HSE06 gives TiMoRu3Co3 (space group P-4m2) a formation energy per atom of 0.15 eV per atom.

CHGNet 0.3.0 (machine-learned potential) gives Ti4Ni4In2BiSb (space group I-4) (-0.5% biaxial strain in the (001) plane) (remark: without LO-TO splitting) a highest phonon wavenumber at q = 0 (without LO–TO splitting) of 228 cm^-1.